{"formula": "low-density amorphous InGaZnO4 (4.75 g/cm³)", "case": "Zn atom (neighbours O at 1.96, 2.01, 2.02 and 2.03 Å; nearest metal Zn at 2.80 Å; 5.07 Å from the defect) at an O vacancy holding one H (charge 0; as H on metal; the missing O was bonded to 1 In, 1 Ga and 1 Zn; nearest metals In at 1.8 Å, Zn at 2.0 Å, Ga at 2.3 Å, In at 3.7 Å and Zn at 4.1 Å)", "xc": "HSE06 on r2SCAN geometries", "remark": "a learned potential made the glass; this form is never the stable one in HSE06", "net s spin on the atom (in its PAW sphere) [electrons]": 0.002, "net p spin on the atom (in its PAW sphere) [electrons]": 0.002, "net d spin on the atom (in its PAW sphere) [electrons]": 0.002}